Calculations on a Si atom (in Br2Si; bonded to 2 Br, and to O and Ru of the surface) of reacted SiBr4 (split into Br2Si (on O and Ru) and 2 × Br (on Ru)) on Ru(0001) with a quarter monolayer of atomic oxygen adsorbed at hcp hollows in a (2×2) arrangement (coverage 0.99 per nm²) with r²SCAN+rVV10 (remark: other products may be lower) yield a shortest Si–Br bond length of 2.24 Å, a longest Si–Br bond length of 2.39 Å, a bond length between adsorbate Si and surface O of 1.62 Å, a bond length between adsorbate Si and surface Ru of 2.38 Å and a height along the surface normal, measured from the adsorbate-free slab's topmost heavy atom of 0.9 Å.